Calculated properties

We ran GGA-PBEsol on Zn₄HgS₂Se₃ (space group R3m) (remark: without LO-TO splitting) and found that its highest zone-center phonon is 326 cm⁻¹.
When MnHfBa₂O₆ (space group Fm3̄m) is calculated with HSE (remark: not the ground state; without LO-TO splitting), the highest zone-center phonon is 769 cm⁻¹.